With Stillinger-Weber (force field), we obtain for ordered Hg0.2Zn0.8S0.4Te0.6 [Cm, No. 8] a bulk elastic modulus of 80 GPa.